| Formula | Case | Theory | Remark | Initial-state O 1s core-level binding energy shift relative to the O average in the defect-free film [eV] | O 1s binding energy shift in the initial-state approximation, relative to the same atom without the defect [eV] |
|---|---|---|---|---|---|
| amorphous InGaZnO4 of low density (5.53 g/cm³) | O atom (bonded to 2 In and 1 Zn; 3.16 Å from the defect) at an O vacancy holding two H (charge 0; as two H on metals; the missing O was bonded to 3 In and 1 Ga; nearest metals Ga at 1.9 Å, In at 2.3 Å, In at 2.4 Å, In at 2.8 Å and Zn at 3.3 Å) | r2SCAN | not checked against measurements; a learned potential made the glass; includes a lasting rearrangement of the glass; with the core hole its sign may differ | -0.17 | -0.17 |
| amorphous Ga2O3 | O atom (bonded to 3 Ga; 3.46 Å from the defect) at an O vacancy holding one H (charge -1; as H on metal; the missing O was bonded to 3 Ga; nearest metals Ga at 1.4 Å, Ga at 1.5 Å, Ga at 2.6 Å, Ga at 2.8 Å and Ga at 3.4 Å) | r2SCAN | not checked against measurements; a learned potential made the glass; the structure isn't a minimum in HSE06; metals trap two of the electrons; without the cell's charged background, about 0.2 eV higher per unit of positive charge; with the core hole its sign may differ | -0.22 | -0.24 |
| amorphous GaZnO_x (Ga/Zn = 5/1) | O atom (bonded to 1 Ga and 2 Zn; 2.47 Å from the defect) at interstitial H (charge -1; as H on metal; nearest metals Ga at 1.6 Å, Zn at 2.0 Å, Ga at 3.1 Å, Zn at 3.1 Å and Zn at 3.2 Å) | r2SCAN | not checked against measurements; a learned potential made the glass; usually not the lowest form at this charge; includes a lasting rearrangement of the glass; without the cell's charged background, about 0.2 eV higher per unit of positive charge; with the core hole its sign may differ | -0.61 | -0.21 |
| amorphous In-Ga-Zn oxide (In:Ga:Zn = 3:1:1) | O atom (bonded to 4 In; 2.64 Å from the defect) at an O vacancy holding one H (charge +1; as H on metal; the missing O was bonded to 3 In and 1 Zn; nearest metals In at 2.1 Å, In at 2.2 Å, Zn at 2.6 Å, In at 2.7 Å and Zn at 2.9 Å) | r2SCAN | not checked against measurements; a learned potential made the glass; without the cell's charged background, about 0.2 eV higher per unit of positive charge; with the core hole its sign may differ | 0.52 | 0.23 |